Calculated properties

ωB97M-V//r2SCAN+rVV10 run on SnF₄ (bulk) in I4/mmm, etch reaction SnF4(s) + 2 C2H6(g) → SnF2(C2H5)2(g) + 2 HF(g) (remark: only r2SCAN+rVV10 has a lab check's verdict) finished: energy of the overall reaction per atom removed = 2.89 eV
r2SCAN+rVV10 run on Ga adatom on free-standing 1L 1H-WSe₂ with one top-face Se atom exchanged for O, where it lands from below (remark: this method missed its lab check) finished: height above the mid-plane of the sheet = -3.58 Å
HSE06 ΔSCF on r2SCAN+rVV10 geometries run on α-cristobalite SiO₂(101) slab with single (Q3) silanols at a coverage of 4.9 nm⁻², O atom (in C6H15O6Si; bonded to C and O) of the adsorbed product of the step O-Si(OEt)3* + O3 → O-Si(OEt)2(OCHMe-OOOH)* (earlier: Si(OEt)4 binds at O-H and loses OEt as EtOH), coverage 0.61 per nm² (remark: not checked against measurements; the product may have lower forms) finished: O 1s binding energy minus that of O bonded to O in gaseous O₃ = -2.10 eV
LAK with a full core hole on r2SCAN geometries run on non-crystalline Ga₂O₃, O atom (neighbours Ga at 1.91 Å (which has 5 O), Ga at 1.92 Å (4 O), Ga at 1.96 Å (4 O); 2.16 Å from the defect) at an O vacancy (charge +2; the missing O was bonded to 3 Ga; nearest metals Ga at 1.9 Å, Ga at 2.4 Å, Ga at 2.7 Å, Ga at 3.0 Å and Ga at 3.2 Å), 1 eV broadening, energy scale calibrated to ZnO's measured peak (remark: not checked against measurements; a learned potential made the glass) finished: peak absorption cross section at the oxygen K edge (1st peak out of 3) = 1.39 Mb, X-ray absorption cross-section σ at the 2nd of 3 O K-edge peaks = 0.85 Mb, peak absorption cross section σ_peak at the oxygen K edge (3rd peak out of 3) = 0.45 Mb
r2SCAN ΔSCF on r2SCAN+rVV10 geometries run on bare amorphous HfO₂ substrate, C atom (in C5H7O2; bonded to 3 H and C; one of 2 alike) of reacted acetylacetone (enol) (split into C5H7O2 (on Hf) and H (on O)), coverage 0.84 per nm² (remark: not checked against measurements; one small patch, and a learned potential made the glass; other products may be lower) finished: C 1s core-level shift relative to C bonded to 3 H and C in gas-phase Hacac, averaged over 2 such atoms = -0.05 eV, initial-state part of the C 1s shift (relative to C bonded to 3 H and C in gaseous Hacac, a mean over 2 such atoms) = 0.99 eV, final-state (screening) part of the C 1s shift (relative to C bonded to 3 H and C in gaseous Hacac, a mean over 2 such atoms) = -1.04 eV
LAK on r2SCAN geometries run on amorphous In-Ga-Zn oxide (In:Ga:Zn = 2:1:2), In atom (bonded to 5 O; 3.93 Å from the defect) at interstitial H (charge -1; as a hydroxyl; nearest metals Zn at 2.6 Å, In at 2.6 Å, In at 2.9 Å, In at 2.9 Å and In at 3.0 Å) (remark: such values missed their lab check, which had only other elements; a learned potential made the glass; it may ionize in a larger cell; metals trap two of the electrons, and in HSE06 such forms are almost never as stable as charge +1) finished: ¹¹⁵In quadrupole coupling C_Q (eQV_zz/h) = 191 MHz
PBEsol run on perovskite-type SrHfO₃ in which sodium replaces 1 of the strontium atoms and fluorine replaces 1 of the oxygen atoms in 8 formula units, lowest arrangement found, stress-free, space group Pm, pseudocubic axes a ≤ b ≤ c (remark: the same calculation in PBEsol on the r2SCAN+rVV10 structure missed its lab check) finished: ε∞ along a = 4.37, optical dielectric constant along the b axis = 4.35, ε∞ along c = 4.22
rev-vdW-DF2//r2SCAN+rVV10 run on otherwise H-covered C(001)-2×1 (diamond), reaction B(CH3)3(g) → B(CH3)2* + CH3* (dissociative adsorption) at the two atoms of one dimer (bare C and bare C), 1.01 nm² cell (remark: r2SCAN+rVV10 missed its lab check on barriers) finished: energy barrier measured from the adsorbed state = 0.62 eV, apparent activation energy (TS relative to the separated reactants) = 0.28 eV, activation energy of the reverse reaction = 2.40 eV, ΔE‡_overall, largest rise from any state to a subsequent one = 0.62 eV
PBEsol on r2SCAN+rVV10 geometries run on Ir(111)/Pca2_1-Hf₀.₅Zr₀.₅O₂(111)/Ir(111) junction in short circuit, 6 cation planes thick, ordered alloy, fcc Ir strained to fit the film, abrupt single-domain model, polarization counted from cubic fluorite, with 1/2 O removed and 1/2 N added for each outermost cation at its top interface, polarized toward the top interface (remark: not checked against measurements) finished: n-type Schottky barrier shift at the top interface with respect to the stoichiometric case = -0.48 eV
ωB97X-D3(BJ) run on the gas-phase ligand exchange SiCl(CH2CH3)2(CH3) + Zn(C2H5)2 → SiCl(CH2CH3)3 + Zn(C2H5)(CH3) finished: activation entropy at 298 K and 1 bar relative to the separated reactants on the singlet surface = -225.6 J/(mol K), zero-point energy of the singlet transition state relative to the separated reactants = 7.2 kJ mol⁻¹
r²SCAN run on amorphous mixed oxide of indium, gallium and zinc in the atomic proportions 1:3:2, 17 O atoms (those within 4 Å of the defect) at an O vacancy with one H 2.6 Å away (charge -1; as H on metal; the missing O was bonded to 1 Ga and 3 Zn; the metals nearest to the vacant site are Ga at 1.5 Å, Zn at 1.7 Å, Zn at 1.8 Å, Zn at 3.0 Å and Ga at 3.3 Å) (remark: not checked against measurements; a learned potential made the glass; metals trap two of the electrons, and in HSE06 such forms are almost never as stable as charge +1; without the cell's charged background, about 0.2 eV higher per unit of positive charge) finished: average defect-induced change in the initial-state O 1s binding energy of the same atoms = -0.16 eV
r²SCAN run on amorphous gallium-zinc oxide (2:1 Ga:Zn), O atom (bonded to 2 Ga and 1 Zn; 3.46 Å from the defect) at an O vacancy with one H 3.4 Å away (charge +1; as H on metal; the missing O was bonded to 2 Ga and 1 Zn; the metals nearest to the vacant site are Ga at 1.7 Å, Ga at 2.0 Å, Zn at 2.1 Å, Ga at 3.3 Å and Zn at 3.4 Å) (remark: such values missed their lab check; a learned potential made the glass) finished: ¹⁷O quadrupolar coupling constant C_Q = 5.53 MHz, quadrupolar asymmetry parameter ηQ = 0.48